Calculated properties

crystal & symmetry & method & result \\
\hline
CdI2-type hafnium(IV) sulfide & - & PET-OMAD-S+D3(BJ) (machine-learned potential) & mean atomic volume 20.3 Å3/atom \\
Mo3NbW & R3m & vdW-DF-cx & near-Fermi-level density of states (DOS, window half-width ≈ 0.2 eV) 0.443 states/eV per atom \\